DFT results

HfRuPdGa (space group I-4m2), Zr incorporated on the Hf sublattice, 1 in 8 / r2SCAN+D3(BJ) / electronic DOS in a window of about ±0.4 eV centered on the Fermi energy: 0.286 states/eV per atom
Y3Ni2AuIn3 (space group P31m), Sc incorporated on the Y sublattice, 1 in 9 / DFT-HSE06 / electronic DOS in a window of about ±0.4 eV centered on the Fermi energy: 0.437 states/eV per atom
RhPtCu2 (space group Cm) / DFT-HSE06 / electronic DOS in a window of about ±0.4 eV centered on the Fermi energy: 0.562 states/eV per atom
Np4SO3 (space group Pm-3m), Br incorporated on the S sublattice, 1 in 4 / OFR2 (remark: doubtful) / electronic DOS in a window of about ±0.4 eV centered on the Fermi energy: 1.602 states/eV per atom / spin polarization near the Fermi level: 69.16 %
Sn2TiPtS4Te4 (space group Cm) / DFT-r2SCAN / electronic DOS in a window of about ±0.4 eV centered on the Fermi energy: 0.279 states/eV per atom / enthalpy of mixing ΔH_mix from the Imm2 end members SnPtS2Te2 and SnTiS2Te2: 3.823 meV atom⁻¹
Ca2AgAl7 (space group P4mm), neutral vacant Al site (site 4 of 5), 40-atom cell / HISS / electronic DOS in a window of about ±0.4 eV centered on the Fermi energy: 0.226 states/eV per atom
LaRu2In2B (space group P4/mmm), neutral He interstitial, 24-atom cell / r2SCAN+D3(BJ)+SOC / electronic DOS in a window of about ±0.4 eV centered on the Fermi energy: 0.400 states/eV per atom
Ta3AsP2 (space group P-6m2) / DFT (LDA) / electronic DOS in a window of about ±0.4 eV centered on the Fermi energy: 0.208 states/eV per atom